DFT (r2SCAN) run on Sc2ZrN2 (scandium zirconium nitride) in Immm finished: intrinsic resistivity at 300 K = 28.0 μΩ-cm